Simulation summary

beta-zirconium monosilicide (0 1 0) surface, slab thickness = 5.0 Å by PBEsol (remark: doubtful: it includes the strain energy of another functional's geometry) => specific surface energy 1.95 J/m2
LaYV2O8 (1 0 0) surface in I-4m2, slab thickness = 10.9 Å by PBE (remark: doubtful: it includes the strain energy of another functional's geometry) => specific surface energy 0.40 J/m2
ordered Sn0.5Ge0.5O2 (1 1 0) surface in I41md, slab thickness = 6.9 Å by LDA (remark: doubtful: it includes the strain energy of another functional's geometry) => specific surface energy 1.36 J/m2
TaNbO5 (1 0 0) surface in Pmn21, slab thickness = 3.8 Å by LDA => specific surface energy 0.74 J/m2
GaAl2As3 (11-20) surface in P3m1, slab thickness = 10.1 Å by PBEsol => specific surface energy 0.77 J/m2
B2AsSb in R3m, (11-20) surface, 5.3 Å film by r²SCAN (remark: doubtful: it includes the strain energy of another functional's geometry) => specific surface energy 1.35 J/m2
AgCu in P4/nmm, (001) surface, 7.2 Å film by PET-OMat-S (machine-learned potential) => specific surface energy 0.87 J/m2
CoCu in P-6m2, (11-20) surface, 8.7 Å film by MACE-MPA-0 (machine-learned potential) => specific surface energy 1.82 J/m2
BaGe5 in Imma, (110) surface, 6.3 Å film by PBEsol => specific surface energy 0.66 J/m2
zinc-blende aluminum arsenide (1 1 0) surface in F-43m, slab thickness = 12.2 Å by PBEsol (remark: doubtful: it includes the strain energy of another functional's geometry) => specific surface energy 0.80 J/m2
SrCu2Ga in R-3m, (11-20) surface, 8.4 Å film by PBEsol => specific surface energy 1.08 J/m2
FeB-type hafnium monosilicide (1 0 0) surface in Pnma, slab thickness = 10.2 Å by PET-OMat-S (machine-learned potential) => specific surface energy 2.30 J/m2
TaNbC2 in P-6m2, (11-20) surface, 9.2 Å film by RPBE (remark: doubtful: it includes the strain energy of another functional's geometry) => specific surface energy 2.06 J/m2
BaCaGa4P4 in P-3m1, (11-20) surface, 5.9 Å film by r²SCAN (remark: doubtful: it includes the strain energy of another functional's geometry) => specific surface energy 0.88 J/m2
Ni2Cu5 (1 0 0) surface in C2/m, slab thickness = 12.3 Å by PBE (remark: doubtful: it includes the strain energy of another functional's geometry) => specific surface energy 1.67 J/m2
In4O3Te3 (0 1 0) surface in Cm, slab thickness = 4.2 Å by PET-MAD-S 1.6 (machine-learned potential) => specific surface energy 0.30 J/m2
C40 TaSi2 in P6422, (0001) surface, 10.9 Å film by LDA (remark: doubtful: it includes the strain energy of another functional's geometry) => specific surface energy 2.72 J/m2
TaGe2Sb in R3m, (11-20) surface, 5.5 Å film by PET-OMat-S (machine-learned potential) => specific surface energy 0.69 J/m2
CuPt-ordered In0.5Ga0.5Sb (11-20) surface, slab thickness = 6.8 Å by PET-MAD-S 1.6 (machine-learned potential) => specific surface energy 0.50 J/m2
Sc2AlN3 in P-3m1, (10-10) surface, 10.8 Å film by PBE => specific surface energy 2.92 J/m2
θ-Al2Cu (1 0 1) surface in I4/mcm, slab thickness = 9.4 Å by PET-MAD-S 1.6 (machine-learned potential) => specific surface energy 1.26 J/m2
C40 niobium disilicide (0001) surface, slab thickness = 4.4 Å by PBEsol => specific surface energy 2.37 J/m2
α-Sr2CrO4 (0 0 1) surface, slab thickness = 18.8 Å by PBEsol => specific surface energy 0.65 J/m2
β-cobalt (1 1 0) surface, slab thickness = 3.7 Å by LDA => specific surface energy 3.15 J/m2 [measured: Co (Fm-3m): mean surface energy = 2.282 J/m² (high temperature, near melting point)]
ordered ZnS0.6Se0.4 (11-20) surface in R3m, slab thickness = 7.7 Å by PBEsol => specific surface energy 0.42 J/m2
RuO2 (ruthenium dioxide) in Pa-3, (0 0 1) facet, slab thickness = 9.6 Å by PET-OMat-S (machine-learned potential) => specific surface energy 1.45 J/m2
zinc-blende indium antimonide (1 1 0) surface in F-43m, slab thickness = 4.6 Å by MACE-MPA-0+D3(BJ) (machine-learned potential) => specific surface energy 0.50 J/m2
TaCo2Ag (1 1 0) surface in Fm-3m, slab thickness = 6.4 Å by EAM (force field) => specific surface energy 1.51 J/m2
alpha-gallium oxide (0001) surface in R-3c, slab thickness = 11.2 Å by PET-MAD-S 1.6+D3(BJ) (machine-learned potential) => specific surface energy 1.45 J/m2
TiNi2Al3 (10-10) surface in P-3m1, slab thickness = 4.8 Å by MEAM (force field) => specific surface energy 1.40 J/m2
zinc-blende ZnS (1 1 0) surface, slab thickness = 5.7 Å by rev-vdW-DF2 (remark: doubtful: it includes the strain energy of another functional's geometry) => specific surface energy 0.64 J/m2
BaAlSi (11-20) surface in P-6m2, slab thickness = 4.3 Å by r²SCAN => specific surface energy 0.85 J/m2